First-principles data

monoclinic Ca1 K2 S4 Sn2 [C2/m], +1.2% biaxial strain in the (100) plane
functional: WC
calculated minimum vertical band gap: 1.068 eV

tetragonal ordered CdS₀.₄Se₀.₂Te₀.₄ [I4̄m2]
functional: PET-OMat-S+D3(BJ) (machine-learned potential)
remark: without LO-TO splitting
ω_max(Γ): 260 cm^-1

monoclinic Br1 Cl1 Ge1 [C2/m], at 1 GPa
functional: HSE06
calculated band gap Eg: 3.2 eV

orthorhombic CH₃Cl [Cmc2₁], at 6 GPa
functional: rVV10
remark: without LO-TO splitting
ω_max(Γ): 3141 cm^-1

cubic Re1 V1 [Pm3̄m]
functional: LAK
heat of formation: -0.5 eV atom⁻¹

tetragonal Mg1 Ni2 P2 [I4/mmm]
functional: LDA
average DOS within approximately ±0.2 eV of the Fermi level: 0.420 states/eV per atom

monoclinic ordered Hg₀.₇₅Zn₀.₂₅S₀.₇₅Te₀.₂₅ [Pm], on the lattice of Cd3ZnS3Te
functional: SevenNet-0 (machine-learned potential)
remark: without LO-TO splitting
ω_max(Γ): 263 cm^-1

trigonal Mo1 S8 Ti1 W2 [P3m1]
functional: rVV10
Hill shear modulus: 32.04 GPa
E_VRH: 80.74 GPa
C11: 198.4 GPa
C12: 55.81 GPa
C13: 12.37 GPa
C33: 56.05 GPa

cubic calcium hexafluoroplumbate(IV) (CaPbF₆) [Fm3̄m], at 4 GPa
functional: LDA
atomic volume: 18 Å^3/atom

Sc3CuO6 [P-1], +3% biaxial strain in the (010) plane
functional: MACE-MPA-0 (machine-learned potential)
E(ε) − E(0): 18.81 meV per atom
avg. in-plane stress (+ = tension): 8.591 GPa

Ag2CuSbTe4 [I-42m], +1% uniaxial strain along [100]
functional: PBEsol
atomic volume: 30 Å^3/atom

trigonal ordered ZnS₀.₅Se₀.₅ [P3m1], +2.25% uniaxial strain along [0001], other dimensions held
functional: LDA
E(ε) − E(0): 4.164 meV per atom
tension-positive uniaxial stress: 3.303 GPa

Y2Mn2CoRuGe4 [C222]
functional: PBEsol
incompressibility: 133 GPa

Ga4AlN2As3 [R3m]
functional: r2SCAN
atomic volume: 18 Å^3/atom

InO [I4/mmm], +1% biaxial strain in the (001) plane
functional: r2SCAN
E(ε) − E(0): 1.874 meV per atom
avg. in-plane stress (+ = tension): 1.822 GPa

hexagonal C3 In5 N1 [P6₃mc]
functional: PBEsol
incompressibility: 111 GPa

tetragonal ordered Mg₀.₅Cd₀.₅Te [P4̄m2], +3% biaxial strain in the (001) plane, other dimensions held
functional: PBEsol
E(ε) − E(0): 14.27 meV per atom
avg. in-plane stress (+ = tension): 2.205 GPa

tetragonal Ag2 Cu2 Te4 Ti1 [I4̄2m], +1.5% biaxial strain in the (001) plane
functional: PBEsol
remark: without LO-TO splitting
ω_max(Γ): 270 cm^-1

trigonal As1 La1 O6 Pt1 [P312], on the lattice of LaPtSbO6
functional: vdW-DF-cx
calculated band gap Eg: 1.8 eV

tetragonal ordered Ba₀.₅Sr₀.₅CuSF [P4mm]
functional: PET-MAD-S 1.6 (machine-learned potential)
lowest optical phonon frequency at Γ (imaginary shown as negative): 55.25 cm^-1

monoclinic ordered Cd₀.₅Hg₀.₂₅Zn₀.₂₅Se [Cm], -1.6% biaxial strain in the (001) plane
functional: r2SCAN
remark: without LO-TO splitting
ω_max(Γ): 212 cm^-1

monoclinic Cl2 H4 O2 V1 [C2/m]
functional: r2SCAN
remark: not the ground state
highest spin moment of any atom: 2.407 μ_B

monoclinic Ta1 W3 [P2/m]
functional: HSE06
average DOS within approximately ±0.2 eV of the Fermi level: 0.284 states/eV per atom
average Fermi velocity: 7.880 10⁵ m/s

rhombohedral ordered Cd₀.₅Hg₀.₂₅Zn₀.₂₅Te [R3m]
functional: r2SCAN
lowest optical phonon frequency at Γ (imaginary shown as negative): 20.16 cm^-1
in-plane (⊥ c) lattice thermal conductivity at 300 K: 2.002 W/(m K)

monoclinic O6 S1 Sb2 [C2/c], -1.5% biaxial strain in the (010) plane
functional: r2SCAN
remark: doubtful: two programs disagree under PBEsol
length of lattice vector b: 4.794 Å
unit cell dimension c: 8.730 Å

cinnabar-type mercuric telluride
functional: optB88-vdW
lowest optical phonon frequency at Γ (imaginary shown as negative): 23.33 cm^-1

monoclinic lanthanum orthovanadate (LaVO₄) [C2/c], on the lattice of LaNbO4
functional: PBEsol
average nearest-neighbor distance ⟨dNN⟩: 1.844 Å
V-site bond length averaged over the 4 nearest neighbours: 1.726 Å

monoclinic ordered CsLiCdTe₁.₅Se₀.₅ [C2]
functional: r2SCAN-L
atomic volume: 33 Å^3/atom

tetragonal Au1 Pd1 Zr4 [I422]
functional: LDA
average DOS within approximately ±0.2 eV of the Fermi level: 1.094 states/eV per atom
Hill shear modulus: 32.30 GPa
E_VRH: 90.42 GPa
C11: 204.4 GPa
C12: 136.3 GPa
C13: 108.5 GPa

monoclinic Br4 Ca1 Li2 [C2/m]
functional: r2SCAN+D3(BJ)-ATM
remark: without LO-TO splitting
ω_max(Γ): 365 cm^-1

monoclinic ordered Mg₀.₂₅Cd₀.₅Hg₀.₂₅S [Pm]
functional: r2SCAN
calculated minimum vertical band gap: 1.506 eV

rhombohedral Ga2 N7 Sc2 Y3 [R3̄m]
functional: r2SCAN
electron band mass: 0.37 m_0